Simulation summary

Compound; Space group; Case; measured; Functional; Remark; Result
In2S3; Cm, #8; -; In2S3 (β, I41/amd): band gap 2.0 eV; DFT (r2SCAN); -; "calculated largest Eg near the Fermi energy 1.238 eV; calculated energy separation between the highest filled and lowest empty states 1.238 eV"
Sc4RhPd2Ga; R-3m, #166; Cu at the Pd position (Cu(Pd)), 1 of 8 replaced; -; DFT (LDA); -; DOS near EF (about ±0.4 eV) 0.653 states/eV per atom
Na2TiTeO6; R3, #146; N at the O position (N(O)) (site 2 of 2), 1 of 18 replaced; -; DFT (r2SCAN); -; "total magnetization of the cell 1 Bohr magnetons; highest spin magnetic moment among all atomic sites 0.720 Bohr magnetons"
Li2CoGeS4; Pc, #7; neutral Li-on-Ge antisite (Li(Ge)), supercell of 32 atoms; -; r2SCAN+rVV10; -; "total magnetization of the cell 15 Bohr magnetons; highest spin magnetic moment among all atomic sites 2.568 Bohr magnetons"
HfNb2Sn; P21/m; (010) surface, 7.2 Å film; -; HSE12s; -; calculated bandgap energy 0.00 eV
Au2SnBi; -; (001)-oriented film, approximately 8 Å in thickness, {10-10}-oriented in the parent hexagonal frame, indium in place of the outermost bismuth; -; hybrid DFT (HSE06); -; DOS near EF (about ±0.2 eV) 0.389 states/eV per atom
Sr2SeBr2; -; S at the Br position (S(Br)) in a sheet, 1 of 14 replaced; -; hybrid DFT (HSE06); -; "calculated energy separation between the highest filled and lowest empty states 1.530 eV; total magnetization of the cell 1 Bohr magnetons"
Co5Ni2; C2/m; (001) surface, 5.4 Å film; -; AM05; -; calculated bandgap energy 0.00 eV
alpha-NiMoO4; C2/m; Nb substituting for Mo (site 2 of 2), 12.5% Nb; -; r2SCAN+rVV10; -; "total magnetization of the cell 15 Bohr magnetons; highest spin magnetic moment among all atomic sites 1.653 Bohr magnetons"
ordered Ba1.5Sr0.25Ca1.25Mg; C2/m, #12; -; -; DFT-PBEsol; -; calculated bandgap energy 0.00 eV
SbSeCl; -; I at the Se position (I(Se)) in a sheet, 1 of 10 replaced; -; mBEEF; doubtful: it includes the strain energy of another functional's geometry; substitutional energy 0.64 eV
FePt2(001) surface; I4_1/amd, #141; thickness t = 17.2 Å; -; DFT (LDA); -; magnetization M 1.25 Bohr magnetons per atom
Co4Al3SiGe4; I-42m; -; -; vdW-DF3-opt2; -; "DOS near EF (about ±0.4 eV) 0.626 states/eV per atom; mixing energy relative to CoSiGe and CoAlGe in the P4/nmm structure -1.741 meV atom⁻¹"
Hf3S3Se2Te; -; neutral Te-on-S antisite (Te(S)) in a sheet, supercell of 36 atoms; -; DFT (r2SCAN); -; "vertical height h between the lowest and highest atoms 3.796 Å; average nearest-neighbor outward relaxation at the defect site 0.034 Å; max. displacement of host atoms 0.073 Å"
Hf6PdIn2; P-62m, #189; neutral interstitial Hf (Hf(i)), supercell of 27 atoms; -; hybrid DFT (HSE06); -; DOS near EF (about ±0.4 eV) 0.631 states/eV per atom
Y2Ir3Ga; P63/mmc; (10-10) surface, 14.2 Å film; -; hybrid DFT (HSE06); doubtful: it includes the strain energy of another functional's geometry; specific surface energy 2.03 J m-2